According to r2SCAN+rVV10, Cs₃Mg₂PaS₆ (space group C2/m) has a DOS effective mass md* of the conduction band of 22 m0, an electron effective density of states (Nc) at 300 K of 2.6e+21 cm^-3, a spacing of the two lowest CBs of 0.19 eV, a mh* of 1.7 m0, a DOS effective mass m*_DOS (holes) of 3.9 m0 and a valence-band effective DOS at 300 K of 2e+20 cm^-3.